At the harmonic transition-state theory on optB88-vdW//rev-vdW-DF2 level, Rh(CH2CHCH2)_ads → Rh_ads + CH2CHCH2_ads on rhodium (100) (remark: the same calculation in rev-vdW-DF2 missed its lab check on barriers; an earlier saddle may be higher) shows a log10 k_fwd (s⁻¹) at 200 °C of 10.4, a log10 k_fwd (s⁻¹) at 300 °C of 10.8, a log10 k_fwd (s⁻¹) at 400 °C of 11.1 and a log10 of the site-normalized backward rate constant in s⁻¹ at unit coverages, 300 °C of 9.9.
At the harmonic transition-state theory on optB88-vdW//rev-vdW-DF2 level, the surface reaction CH3CH2I_ads → CH3CHI_ads + H_ads on Mo(110) with 2.7 × 10¹⁴ cm⁻² of preadsorbed CH2CHCH2 (supercell area of 1.12 nm²) (remark: the same calculation in rev-vdW-DF2 missed its lab check on clean surfaces' barriers; the barrier may be too high, as the path starts above the reactants' lowest state; may be too fast, as any rise to the separated fragments isn't counted; a reactant or product has no intact minimum; further bonds break past the saddle) shows a log10 k_fwd (s⁻¹) at 200 °C of 3.9, a log10 k_fwd (s⁻¹) at 300 °C of 5.4 and a log10 k_fwd (s⁻¹) at 400 °C of 6.4.
At the harmonic transition-state theory on optB88-vdW//rev-vdW-DF2 level, the reaction Ir(EtCp)(chd)* → Ir(chd)* + (EtCp)* on Ir(211) (chd: 1,3-cyclohexadiene) (remark: the same calculation in rev-vdW-DF2 missed its lab check on barriers; an adsorbate's ring lies on the surface, and has nearly left its metal) shows a log10 k_fwd (s⁻¹) at 200 °C of 12.0, a log10 k_fwd (s⁻¹) at 300 °C of 12.1 and a log10 k_fwd (s⁻¹) at 400 °C of 12.3.
According to harmonic transition-state theory on optB88-vdW//rev-vdW-DF2, the reaction CH3CH2I* → C2H5* + I* on Ru(0001) precovered with 2.9 tmm per nm² (1.02 nm² cell, tmm: trimethylenemethane) (remark: the same calculation in rev-vdW-DF2 missed its lab check on clean surfaces' barriers) has a log10 k_fwd (s⁻¹) at 200 °C of 0.1, a log10 k_fwd (s⁻¹) at 300 °C of 2.1, a log10 k_fwd (s⁻¹) at 400 °C of 3.5, a log10 of the site-normalized backward rate constant in s⁻¹ at unit coverages, 300 °C of -7.8 and a log10 of the reactive uptake coefficient at 300 °C, excluding site blocking by the layer of -10.4.
According to harmonic transition-state theory on rev-vdW-DF2, the reaction Cu(hfac)2* → Cu(CF3C(O)CC(CF3)O)(hfac)* + H* on Al/Cu-terminated θ-CuAl2(101) (hfac: hexafluoroacetylacetonate) (remark: this method missed its lab check on barriers; a bond is so stretched that an adsorbate may be little more than its pieces; the surface itself rearranges; the barrier may be far too high, as the path may not begin at the reactant's lowest pose; it probably has a faster way to split) has a log10 k_fwd (s⁻¹) at 200 °C of -1.5, a log10 k_fwd (s⁻¹) at 300 °C of 0.9 and a log10 k_fwd (s⁻¹) at 400 °C of 2.7.
At the harmonic transition-state theory on r²SCAN+rVV10//rev-vdW-DF2 level, the reaction Al(C2H5)(Cp)* → Al(Cp)* + C2H5* on Al-terminated NiAl(100) (remark: the same calculation in rev-vdW-DF2 missed its lab check on barriers; an adsorbate's ring lies on the surface, and has nearly left its metal) shows a log10 k_fwd (s⁻¹) at 200 °C of 7.0, a log10 k_fwd (s⁻¹) at 300 °C of 7.9, a log10 k_fwd (s⁻¹) at 400 °C of 8.5 and a log10 of the site-normalized backward rate constant in s⁻¹ at unit coverages, 300 °C of 4.0.